compound & space group & system & method & strain energy per atom [meV/atom] & axial stress under uniaxial loading (tensile positive) [GPa] \\
\hline
BaSrHfSnO$_6$ & F$\bar{4}$3m & +1.5% uniaxial strain along [110], other dimensions held & DFT (PBEsol) & 2.626 & 4.225 \\